Computed values

Crystal; Space group; Functional; Result
Fe1 O3 Ti1; Cmcm, orthorhombic; r2SCAN+U; "mh* along c 17 m0; m*h,a 17 m0"
TlCuCoCl6; P1; r2SCAN+U+rVV10; "effective hole mass 7° away from the [011] direction 1.7 m0; effective hole mass 3° away from the [01−1] direction 2.8 m0; effective mass of holes at 7° to the bc-plane normal 6.8 m0"
CdAlRhS4; P4122; r²SCAN; "mh* (ab plane) 3.2 m0; mh* along c 1.3 m0"
MgGaAlTe2Se2; C2; r2SCAN+rVV10; "hole band mass in a direction inclined at 2° to [100] 0.26 m0; hole effective mass along the b axis 1.6 m0; mh at 2° to the (001) plane normal 20 m0"
Ba1 Fe2 Gd1 O5; Pmma, orthorhombic; r2SCAN+U; m*h,a 3.6 m0
Fe1 Na2 Ni2 O6; C2/m, monoclinic; r2SCAN+U; "m*h,a 4.4 m0; hole effective mass along the b axis 35 m0"
YCl3; C2/m; r2SCAN+rVV10; "out-of-plane hole effective mass (⊥ ab) 0.94 m0; m*h,a 4.6 m0; hole effective mass along the b axis 5.6 m0"
Ga2 Na8 O7; P2₁/c, monoclinic; r²SCAN; "hole effective mass at 7° from the c axis 9.3 m0; hole effective mass along the b axis 24 m0"